Task: estimate the ωB97M-V/SMD//B3LYP-D4 result for F⁻-induced Si–N bond scission in the SiCN model cluster SiF3-NHSi(CH3)3 in water (3 added explicit waters, c(etchant) = 1 mol/L, along the associative path) (remark: this method missed its lab check).
Answer: electronic energy of the third intermediate relative to the separated reactants (adduct) -137.2 kJ/mol, electronic energy of the fourth transition state relative to the separated reactants (Si-N breaks) -97.2 kJ/mol and electronic energy of the product complex relative to the separated reactants -118.9 kJ/mol